Calculated properties

## cubic yttrium oxide, nickel substituting for yttrium ($\mathrm{Ni_{Y}}$), Y sublattice position coordinated by 6 O atoms, mean separation 2.28 Å, total spin magnetization 2 μB (charge state -1), 1 μB (charge state -2), metastable state of the -2 defect
r2SCAN meta-GGA results
remark: a real capture probably passes through an excited state; one vibration describes it poorly; from an extrapolated curve; such barriers missed their lab check, and real ones can be far lower
classical capture barrier from the configuration-coordinate curves (electron capture at charge -1): 0.30 eV
Marcus capture barrier (electron capture at charge -1): 0.19 eV

## (101) surface of α-cristobalite SiO$_{2}$ with 4.9 Q³ silanols/nm², band of the C-O stretch of O bonded to C and Hf (mixed with the rock of CH3 bonded to C; the higher in wavenumber of 2 such; one mode per cell) at the reacting site after the step O-HfCl3* + iPrOH → O-HfCl2(OiPr)* + HCl (earlier: HfCl4 binds at O-H and loses Cl as HCl), 1.6 nm² per periodic cell
DFT (PBEsol) results
remark: another conformer than in r2SCAN+rVV10; the product may have lower forms
mean length of the stretching bonds: 1.415 Å